First-principles data

formula & space group & case & functional & remark & result \\
\hline
AlN$_2$Sc & P4/mmm & - & PBE & doubtful: it includes the strain energy of another functional's geometry & formation energy -1.35 eV per atom \\
monoclinic InSe & - & two-dimensional crystal, 3 layers & PBE+D3(BJ) & - & cleavage energy 0.52 J/m² \\
InSSe$_2$Y & R3m & - & GLLB-SC & - & calculated band gap 2.35 eV \\
Sb$_3$Se$_8$ & R$\bar{3}$ & - & PBE & doubtful: it relaxed to a cell whose proportions differ from the given one's by over 8% & volume 29.1 Å³ per atom \\
GeSb$_2$Se$_4$ & R3m & - & LDA & doubtful: the gap is so narrow that the bands may be inverted & mean electron effective mass 0.12 electron masses \\
Ga$_4$PSb$_3$ & P$\bar{4}$3m & - & PBE & - & density 5.096 g/cm³; mean distance to the nearest neighbour 2.542 Å; lattice constant a 6.037 Å; mean distance from P to its 4 nearest neighbours 2.468 Å; mean distance from Sb to its 4 nearest neighbours 2.666 Å \\
Sb4S3Te3 & Cm & - & PBEsol & - & formation energy -0.16 eV per atom \\
GeSn & P3m1 & neutral missing Ge atom (site 3 of 4), 32-atom cell, Ge-rich & PET-OMAD-S (machine-learned potential) & - & formation energy 1.55 eV \\
InSe$_2$Ta & P$\bar{6}$m2 & Ga replacing In, 11.1% Ga & r2SCAN & - & density of states within about 0.4 eV of the Fermi level 0.419 states/eV per atom \\
(100) BaNiS$_2$ surface & P4/nmm & 6.6 Å film & PBE & - & mean distance to the nearest neighbour 2.464 Å; distance between the film's outermost nuclei 4.474 Å; shortest distance between two atoms 2.210 Å \\
α-MgH2 & P42/mnm & (100) surface, 6.7 Å film & PBEsol & - & ionization potential 5.83 eV \\
(110) AlCoRuTa surface & P4mm & 4.4 Å film & revPBE & doubtful & density of states within about 0.2 eV of the Fermi level 0.898 states/eV per atom \\